With r²SCAN+rVV10 with HSE06 band edges, we obtain for P42/mnm SnO2(100) on R-3m KPrTe2(10-14) (remark: 4f levels left out) a ΔE_v (SnO2 relative to KPrTe2) of -3.03 eV and a ΔE_c (SnO2 relative to KPrTe2) of -1.78 eV.